Sr2MnHfO6 (space group I4/m) by derived from displacements and Berry phases for the dielectric response (r2SCAN) => wavenumber of the lowest infrared-active vibration 137 cm⁻¹
CaCuGe2O6 (space group C2/c) by derived from displacements and Berry phases for the dielectric response (r2SCAN+U) => wavenumber of the lowest infrared-active vibration 120 cm⁻¹